Calculated properties

DD-PBE0 on HSE06 geometries run on w-AlN, Si at the Al position adjacent to Y at the Al position (SiAl–YAl), charge state 0, total spin 1/2, approximate point group C1 finished: sum of Al atomic spin populations = 0.23 electrons, sum of N atomic spin populations = 0.35 electrons, sum of Si atomic spin populations = 0.24 electrons, sum of Y atomic spin populations = 0.19 electrons